DFT results

We ran LDA on Mn<sub>2</sub>TiS<sub>4</sub> in C2/m (remark: doubtful: it includes the strain energy of another functional's geometry) and found that its energy of formation is -1.09 eV per atom. When NbMoN in P4/nmm is calculated with PET-OMat-S (machine-learned potential), the elastic constant C44 is 111.3 GPa, the Poisson's ratio (Hill average) is 0.284, the longitudinal speed of sound in a polycrystal is 7.263 km/s, the transverse speed of sound in a polycrystal is 3.991 km/s and the elastic Debye temperature is 568.3 K. We ran r2SCAN on neutral antisite Ni on the Pd sublattice in TiPdNiSn in F-43m (vs. pure elements, 32 atoms/cell) and found that its defect formation energy is 0.24 eV. When Co substituting for Ni in Mn4NiAuN2 in P-6m2 (1 in 4) is calculated with HSE06, the net spin moment of the cell is 63.02 μB and the largest spin moment on one atom is 3.644 μB. When the (001) surface of ZrBi in P213 (5.8 Å film) is calculated with HSE06, the density of states within about 0.4 eV of the Fermi level is 0.510 states/eV per atom. When Au<sub>6</sub>GeBi<sub>2</sub> in P-3m1 is calculated with PBEsol, the density of states within about 0.2 eV of the Fermi level is 0.337 states/eV per atom. When Pd<sub>3</sub>AuSn<sub>2</sub>Sb<sub>6</sub> in R-3 is calculated with MS0, the density of states within about 0.4 eV of the Fermi level is 0.433 states/eV per atom. When Au<sub>4</sub>Ag<sub>5</sub> in I4/mmm is calculated with TASK, the theoretical band gap is 0.00 eV. When Pd on the Zn site in ZnTe (1 in every 16 substituted) is calculated with PBEsol, the substitution energy is 1.49 eV. When the (11-20) surface of La2Sc3 in R-3m (6.8 Å film) is calculated with HSE06, the theoretical band gap is 0.00 eV. We ran HISS on a (110)-oriented surface of K2NaRhF6 in Fm-3m (film 8.9 angstroms in thickness) and found that its theoretical band gap is 5.39 eV. We ran r2SCAN+D3(BJ) on the (11-20) facet of Nb<sub>2</sub>V<sub>2</sub>CN<sub>3</sub> in P3m1 (4.3 Å thick film) and found that its density of states within about 0.2 eV of the Fermi level is 0.717 states/eV per atom.